Q: What does DFT-r2SCAN give for Ga7Y2 (space group P-3m1)?
A: The 450 nm reflectance is 62 %, the 550 nm reflectance is 65 %, the 633 nm reflectance is 66 % and the 650 nm reflectance is 66 %.

Task: estimate the r²SCAN+rVV10 result for WMo2Te4S2 (space group P3m1).
Answer: 450 nm reflectance 41 %, 550 nm reflectance 37 %, 633 nm reflectance 44 % and 650 nm reflectance 44 %

Task: estimate the DFT-r2SCAN result for ZnTi3N (space group P6_3/mmc).
Answer: 450 nm reflectance 51 %, 550 nm reflectance 57 %, 633 nm reflectance 55 % and 650 nm reflectance 55 %

Q: What does DFT-r2SCAN give for Pt5Ni4 (space group I4/mmm)?
A: The 450 nm reflectance is 66 %, the 550 nm reflectance is 72 %, the 633 nm reflectance is 73 % and the 650 nm reflectance is 73 %.

Q: What does DFT-r2SCAN give for Sc2CoNi3 (space group R-3m)?
A: The 450 nm reflectance is 55 %, the 550 nm reflectance is 64 %, the 633 nm reflectance is 65 % and the 650 nm reflectance is 65 %.

Task: estimate the DFT-r2SCAN result for SnAl2SrSi (space group P3m1).
Answer: 450 nm reflectance 53 %, 550 nm reflectance 46 %, 633 nm reflectance 45 % and 650 nm reflectance 45 %

Q: What does DFT-r2SCAN give for Ir2Ni2Ti3 (space group C2/m)?
A: The 450 nm reflectance is 58 %, the 550 nm reflectance is 58 %, the 633 nm reflectance is 58 % and the 650 nm reflectance is 58 %.

Task: estimate the DFT-r2SCAN result for Rh2SbAs (space group Pmn2_1).
Answer: 450 nm reflectance 47 %, 550 nm reflectance 51 %, 633 nm reflectance 52 % and 650 nm reflectance 52 %